Simulation summary

Ge2PbSi8Sn (space group P1, No. 1)
functional: LDA
remark: doubtful: the gap is so narrow that the bands may be crossed or inverted
calculated minimum direct energy gap: 0.389 eV

CsF6LiZn (space group P312, No. 149)
functional: HSE06
volume: 17.0 Å³/atom